Si(100)-(2×1), with one H on each dimer atom, after replacing 1.7 H per nm² by Br, 1.18 nm² cell
functional: r2SCAN+rVV10
remark: from a provisional projection
arithmetic mean of the Br-Si ICOHP over added Br atoms bonded to 1 Si: -6.14 eV
ICOBI bond index of the Br–Si bonds, averaged over added Br with Si coordination number 1: 0.90

initially bare NiSi(010), in the setting Pnma, whose b is the shortest axis, after adsorbing 0.9 Br per nm², 1.13 nm² cell
functional: r2SCAN+rVV10
remark: from a provisional projection; the starting surface has a lower form
arithmetic mean of the Br-Si ICOHP over added Br atoms bonded to 1 Si: -5.80 eV
ICOBI bond index of the Br–Si bonds, averaged over added Br with Si coordination number 1: 0.83